Calculated properties

compound, space group, system, functional, remark, result
bare wurtzite ZnO(10-10), -, "Al atom (in C2H6Al; bonded to 2 C, and to 2 O of the surface) of the adsorbed product of the step AlMe3 → AlMe2* + Me*, coverage 0.75 per nm²", r²SCAN ΔSCF on r²SCAN+rVV10 geometries, "its lab check passed, but had no case like this; its calibration, in a metal, may not carry over; the product may have lower forms", "Al 2p3/2 binding energy (referenced to the vacuum level of the adsorbate-free surface, calibrated to one measured line) 78.60 eV"
"diamond(100)-2×1, clean, symmetric-dimer model", -, "Cl atom (in BCl2; bonded to B; one of 2 alike) of reacted BCl3 (split into BCl2 (on C) and Cl (on C)), at a coverage of 0.99/nm²", r²SCAN on r²SCAN+rVV10 geometries, other products may be lower, "ground-state q_Bader(Cl) -0.68 e; q_Bader(Cl) with the core hole (hole charge included) 0.03 e; screening electrons gained by the adsorbate with the core hole (Bader count, which overstates charge transfer) 0.26"
1L-PtSe₂ on polar 1L-CuGaP₂Se₆, -, "(√3×√3)R30° on (1×1), polar layer strained to fit, with PtSe₂ on its Cu-free face and its dipole pointing away from that face", rev-vdW-DF2, not checked against measurements, electric potential of the vacuum above relative to the vacuum below -0.448 V
bixbyite In2O3, Ia-3, "Tc on In's site, on the In site with 6 O neighbours at a mean 2.19 Å, net spin 1 μB at charge +3 and 2 μB at charge +2", HISS, -, configuration coordinate displacement ΔQ for the +3/+2 transition 2.43 amu^½ Å; maximum displacement of any atom between the q = +3 and q = +2 geometries 0.19 angstrom
low-density amorphous InGaZnO₄ (4.75 g/cm³), -, "O atom (neighbours Zn at 1.91 Å (which has 3 O), In at 2.10 Å (5 O), In at 2.10 Å (4 O); 2.87 Å from the defect) at an O vacancy (charge 0; the missing O was bonded to 2 In, 1 Ga and 1 Zn; nearest metals Zn at 1.8 Å, Ga at 1.9 Å, In at 2.6 Å, In at 2.6 Å and Ga at 3.3 Å), spectral broadening 1 eV, measured ZnO peak used as the energy calibration standard", LAK with a full core hole on r²SCAN geometries, not checked against measurements; a learned potential made the glass, O K-edge absorption cross section at the 1st of 3 peaks 1.53 Mb; O K-edge absorption cross section at the 2nd of 3 peaks 0.43 Mb; photoabsorption cross-section σ at the 3rd of 3 O K-edge peaks 0.57 Mb
splitting of the silicon model compound Si(SiH₃)F₂-SiH₃ at the Si-Si bond by the OH⁻ anion in water, -, "+1 explicit H2O, [etchant] = 1 M, associative route", ωB97M-V/C-PCM//B3LYP-D4, "this method missed its lab check; no saddle was found, so a constrained structure stands in for it; in ωB97M-V/SMD it lies below a neighboring minimum, so is no barrier from that side; with so few waters the separated reactants lie too high, so the etchant seems too reactive", "ΔG_TS1 referenced to the separate reactants (Si–O bond making and H transfer, T = 25 °C) 27.3 kJ mol⁻¹"
ZnTe (F-43m) with P on 6.25% of the Te sites (1.1×10²¹ cm⁻³), -, "periodic array of neutral dopants, at the undoped r2SCAN+rVV10 lattice, no spin-orbit coupling", HSE06 on r²SCAN geometries, not checked against measurements, "M_rms·V_cell for dopant scattering of holes (q = 0.73 Å⁻¹, states 0.23 eV from E_v) 30 eV Å³"
(110) surface of iron with one adatom, -, "reaction Fe* + 2 HCl(g) + NH3(g) → FeCl2(NH3)(g) + H2(g) at the added Fe atom (originally bonded to 4 Fe), cell area 1.44 nm²", RPBE//r²SCAN+rVV10, not checked against measurements, ΔE_overall per atom removed -1.15 eV
gas-phase dissociative ionization e⁻ + TeCl(NEt2) → TeCl + NEt2⁺ (rearranged) + 2 e⁻, -, -, ωB97M-V//ωB97X-D3(BJ), not checked against measurements, thermodynamic threshold (T = 0 K) 7.00 eV
h-BN, P63/mmc, "Be on B's site next to C on B's site, at the measured lattice, charge -1, spin 1/2, about Cs symmetry, nucleus: C with 3 N at 1.36 to 1.42 Å, part of the defect and with the most spin", r²SCAN on HSE06 geometries, -, N↑ − N↓ in the atom's Voronoi cell 0.508 electrons
cubic Y2O3, Ia-3, "Al on Y's site, charge +1, spin 1/2, on the Y site with 6 O at a mean 2.28 Å, about C1 symmetry, nucleus: O with 1 Al at 1.88 Å and 3 Y at 2.40 to 2.54 Å, 2.96 Å from the atom with the most spin", r²SCAN on HSE06 geometries, in a test radical the isotropic part was over 25% off the all-electron value, ¹⁷O hyperfine coupling (A_xx + A_yy + A_zz)/3 -4.98 MHz; ¹⁷O dipolar hyperfine coupling T (A∥ = a_iso + 2T) -7.52 MHz
elementary step SiH₃Cl* → SiH₂Cl* + H* on the Ni/Si-terminated NiSi(111) surface precovered by 1.9 Me-amd nm⁻², -, "1.54 nm² cell, Me-amd: N,N'-dimethylacetamidinate", harmonic transition-state theory on optB88-vdW//rev-vdW-DF2, "the same calculation in rev-vdW-DF2 missed its lab check on clean surfaces' barriers; an adsorbed state may be short-lived; the layer rearranges into a higher form than its reference, and a lower one may exist; the search may have missed a lower arrangement of the layer; the barrier may be too low, as DFT didn't follow the whole path; getting through the layer probably has a higher barrier", decadic logarithm of the forward rate coefficient in s⁻¹ at 200 °C 9.5; decadic logarithm of the forward rate coefficient in s⁻¹ at 300 °C 9.8; decadic logarithm of the forward rate coefficient in s⁻¹ at 400 °C 10.1